First-principles data

monoclinic Pb2LaTaO6 (C2/m) was studied in HSE06, where its me* equals 0.36 m_e.

Within LDA, tetragonal Mg2ZnO3 (I4/mmm) (-0.5% (100) biaxial strain) is found to have a me* of 0.29 m_e.

SrBiFeNbO6 (R3) was studied in r2SCAN, where its me* equals 1.42 m_e.

Within HSE06, rhombohedral TlYbO2 (R-3m) is found to have a me* of 0.48 m_e.

Within PBEsol, rhombohedral GaTlF6 (R-3) is found to have a me* of 0.55 m_e.

Within r²SCAN+rVV10, orthorhombic TlNa4Cl5 (Immm) is found to have a me* of 0.99 m_e.

Within PBEsol, tetragonal ordered Sr0.5Ca0.5HfO3 (I-42m) is found to have a me* of 0.83 m_e.

Within mTASK, AuTlCl4 (C2/m) (on the lattice of AuTlBr4) (remark: doubtful) is found to have a me* of 1.75 m_e.

Within HSE06+D3, orthorhombic CS2 (Cmce) (pressure: 0.5 GPa) is found to have a me* of 1.12 m_e.

Within HSEsol, β-WO3 (Pbcn) is found to have a me* of 0.40 m_e. In the lab, WO3 (P21/c) shows an electron mass of 0.9 m_e (298 K, approximate value).

Within PBEsol, monoclinic BaCaZnSe3 (Cm) (remark: doubtful) is found to have a me* of 0.22 m_e.

monoclinic KSbBr4 (C2/m) was studied in PBEsol+D3 (remark: doubtful), where its me* equals 0.61 m_e.